Simulation summary

Ga2RuY6 (P-62m, hexagonal), (10-10) surface, film thickness 6.7 Å by DFT-r2SCAN -> surface energy 1.13 J/m²
CuNiO2 (C2/m, monoclinic), (100) surface, film thickness 12.1 Å by DFT (LDA) (remark: doubtful: it includes the strain energy of another functional's geometry) -> surface energy 0.95 J/m²